We ran r2SCAN on triclinic Mg2B2O5 and found that its one-dimensional r.m.s. amplitude of vibration of magnesium atoms at 0 K is 0.050 Å, its one-dimensional r.m.s. amplitude of vibration of boron atoms at 0 K is 0.051 Å and its one-dimensional r.m.s. amplitude of vibration of oxygen atoms at 0 K is 0.055 Å.
We ran r2SCAN on RhSbTe [P213, No. 198] and found that its one-dimensional r.m.s. amplitude of vibration of rhodium atoms at 0 K is 0.032 Å, its one-dimensional r.m.s. amplitude of vibration of antimony atoms at 0 K is 0.033 Å and its one-dimensional r.m.s. amplitude of vibration of tellurium atoms at 0 K is 0.032 Å.
We ran r²SCAN+rVV10 on In3GaSb4 [I-42m, No. 121] and found that its one-dimensional r.m.s. amplitude of vibration of indium atoms at 0 K is 0.043 Å, its one-dimensional r.m.s. amplitude of vibration of gallium atoms at 0 K is 0.047 Å and its one-dimensional r.m.s. amplitude of vibration of antimony atoms at 0 K is 0.040 Å.
We ran r2SCAN on CrB-type MnB and found that its one-dimensional r.m.s. amplitude of vibration of manganese atoms at 0 K is 0.035 Å and its one-dimensional r.m.s. amplitude of vibration of boron atoms at 0 K is 0.053 Å.
When wurtzite BeSe is calculated with r2SCAN, the one-dimensional r.m.s. amplitude of vibration of beryllium atoms at 0 K is 0.067 Å and the one-dimensional r.m.s. amplitude of vibration of selenium atoms at 0 K is 0.038 Å.
We ran r²SCAN+U on ZnNiGaO4 [C2/c, No. 15] and found that its one-dimensional r.m.s. amplitude of vibration of zinc atoms at 0 K is 0.040 Å, its one-dimensional r.m.s. amplitude of vibration of nickel atoms at 0 K is 0.034 Å, its one-dimensional r.m.s. amplitude of vibration of gallium atoms at 0 K is 0.036 Å and its one-dimensional r.m.s. amplitude of vibration of oxygen atoms at 0 K is 0.051 Å.
When Ba2In2O5 [Ima2] is calculated with r2SCAN, the one-dimensional r.m.s. amplitude of vibration of barium atoms at 0 K is 0.037 Å, the one-dimensional r.m.s. amplitude of vibration of indium atoms at 0 K is 0.035 Å and the one-dimensional r.m.s. amplitude of vibration of oxygen atoms at 0 K is 0.063 Å.
When CsCl-type ZrOs is calculated with r2SCAN, the one-dimensional r.m.s. amplitude of vibration of zirconium atoms at 0 K is 0.032 Å and the one-dimensional r.m.s. amplitude of vibration of osmium atoms at 0 K is 0.027 Å.